First-principles data

[MS-B86bl] Nb6C3N in R3, P substituting for C (site 1 of 3), 1 in 12: density of states within about 0.4 eV of the Fermi energy = 0.426 states/eV per atom
[HSE12] Au₅Sn in R32, No. 155: density of states within about 0.4 eV of the Fermi energy = 0.228 states/eV per atom
[DFT (r2SCAN)] Mo₅Ag₂ in I4/mmm, No. 139: density of states within about 0.4 eV of the Fermi energy = 0.788 states/eV per atom
[HSE12s] W₂TiMoS₈ in P3m1, No. 156, antimony on the molybdenum site, site fraction 1/4: density of states within about 0.4 eV of the Fermi energy = 0.145 states/eV per atom